Q: What does LAK give for GeTiO3 (P4mm)?
A: The cell volume per atom is 13.2 Å³ per atom.

Q: What does HSE give for Ba6AlSbAs (P-6) (remark: doubtful: it includes the strain energy of another functional's geometry)?
A: The formation energy per atom is -0.70 eV per atom.

Task: estimate the HSE result for V4C2GaSn (P-6m2).
Answer: DOS within ~0.2 eV of EF 0.403 states/eV per atom, modulus of rigidity (Hill average) 114.6 GPa, modulus of elasticity (Hill average) 286.3 GPa, C11 324.6 GPa, C12 104.8 GPa and C13 136.6 GPa

Task: estimate the GGA-PBEsol result for Ni3Pd2CuSn2 (Pm).
Answer: formation energy per atom -0.26 eV per atom

Task: estimate the GGA-PBEsol result for Ca2NiO4 (I4/mmm) (antiferromagnetic order between adjacent (001) planes).
Answer: DOS within ~0.4 eV of EF 0.897 states/eV per atom, highest spin magnetic moment among all atomic sites 0.141 μ_B and ΔE relative to the ferromagnetic (FM) start -4.49 meV per Ni atom

Q: What does GGA-PBEsol give for NiCu4Ag4 (I4/mmm)?
A: The DOS within ~0.2 eV of EF is 0.341 states/eV per atom, the modulus of rigidity (Hill average) is 44.73 GPa, the modulus of elasticity (Hill average) is 121.8 GPa, the C11 is 208.0 GPa, the C12 is 96.71 GPa and the C13 is 135.1 GPa.

Task: estimate the r²SCAN result for triuranium silicide (I4/mmm) (starting from orthorhombic Fmmm).
Answer: lowest Γ-point phonon frequency excluding acoustic modes (imaginary reported as negative) 27.20 1/cm

Q: What does GGA-PBEsol give for NiBiNO (P4/nmm) (P = 6 GPa)?
A: The DOS within ~0.2 eV of EF is 0.253 states/eV per atom.

Task: estimate the GGA-PBEsol result for VPd4Au3 (Fmmm).
Answer: computed Eg 0.00 eV

Task: estimate the GGA-PBEsol result for LaCoPtSi2 (P4/nmm).
Answer: formation energy per atom -0.95 eV per atom

Task: estimate the MACE-MPA-0 (machine-learned potential) result for YPtSn (F-43m).
Answer: cell volume per atom 25.1 Å³ per atom

Task: estimate the BEEF-vdW result for Zr4NbCN4 (R3m) (+1.2% (0001) biaxial strain) (remark: doubtful: the k-mesh, or the interpolation on it, may be too coarse).
Answer: DOS within ~0.2 eV of EF 0.339 states/eV per atom

Q: What does r²SCAN give for LaPtAu2 (C2/c)?
A: The cell volume per atom is 21.7 Å³ per atom.

Q: What does PET-OMAD-S (machine-learned potential) give for InGa2Al4P7 (Imm2)?
A: The lowest Γ-point phonon frequency excluding acoustic modes (imaginary reported as negative) is 51.91 1/cm.

Q: What does GGA-PBEsol give for ScFeGe (I4/mmm) (ferromagnetically ordered)?
A: The a-axis lattice constant is 3.885 angstrom, the c-axis lattice parameter is 12.50 angstrom, the crystal density is 6.107 g/cm3 and the mean nearest-neighbour (NN) spacing is 2.513 angstrom.

Task: estimate the GGA-PBEsol result for NbAuMg (P63/mmc).
Answer: lowest Γ-point phonon frequency excluding acoustic modes (imaginary reported as negative) -81.23 1/cm

Q: What does SCAN+rVV10 give for C10H6Cl2N2S2 (P-1) (P = 2 GPa)?
A: The computed Eg is 2.38 eV.

Q: What does HSE06+D3 give for silane (I-43m) (remark: doubtful: two programs disagree under rVV10)?
A: The cell volume per atom is 14.1 Å³ per atom.

Task: estimate the r²SCAN result for HfTaO4 (P4/nmm).
Answer: DOS within ~0.4 eV of EF 0.662 states/eV per atom

Q: What does SevenNet-0 (machine-learned potential) give for Cd5Zn2Se2Te5 (R3m) ([0001] axis strained uniaxially by +0.8%)?
A: The cell volume per atom is 32.5 Å³ per atom.

Task: estimate the RPA@r²SCAN result for MgPd2Ag (Fm-3m).
Answer: total energy with respect to the P4/mmm structure 10.36 meV per atom

Q: What does PET-OMat-S (machine-learned potential) give for Ba2LaAu (Pmmn) (remark: without LO-TO splitting)?
A: The ω_max(Γ) is 109 1/cm.

Task: estimate the HSE result for Rb2Ag2TiSe4 (C222).
Answer: threshold energy for strong absorption (10 per micrometer) 3.099 eV, 589 nm reflectivity 17.09 %, optical constant n at 589 nm 2.409, k (589 nm) 0.000, optical constant n at 193 nm 1.866 and k (193 nm) 1.156

Task: estimate the GGA-PBEsol result for Au4Ag2Cd3 (C2/m) (-0.8% (010) biaxial strain).
Answer: cell volume per atom 17.9 Å³ per atom

Task: estimate the PET-MAD-S 1.6 (machine-learned potential) result for La2IrIn8 (P4/mmm) (+2% uniaxial strain along [110]).
Answer: strain energy per atom 2.405 meV per atom and uniaxial stress (tension positive) 1.546 GPa

Q: What does SevenNet-0 (machine-learned potential) give for MnP-type ruthenium monophosphide?
A: The formation energy per atom is -0.60 eV per atom.

Q: What does r²SCANh give for SiH2Br2 (C2/c)?
A: The computed minimum direct band gap is 6.076 eV.

Q: What does r²SCANh give for C10H8N2 (P21/c) (P = 1.5 GPa)?
A: The computed Eg is 3.93 eV.

Q: What does HSE06+D3 give for C4H10N2O4 (P212121) (-0.5% (001) biaxial strain)?
A: The CBM effective mass is 2.99 m0.

Q: What does LDA give for InAl2 (I4/mmm)?
A: The cell volume per atom is 19.0 Å³ per atom.

Task: estimate the MACE-MPA-0 (machine-learned potential) result for V2Al5Fe (Cmmm).
Answer: modulus of rigidity (Hill average) 54.91 GPa, modulus of elasticity (Hill average) 142.5 GPa, Hill-averaged Poisson ratio 0.298, polycrystalline P-wave velocity 6.660 km s⁻¹, transverse wave speed cT in a polycrystalline solid 3.574 km s⁻¹ and Debye temperature ΘD from the average sound velocity 491.5 K

Q: What does r²SCAN give for MgAgCl3 (P-31m) (remark: doubtful)?
A: The hole effective mass (harmonic mean over directions) is 1.843 m0.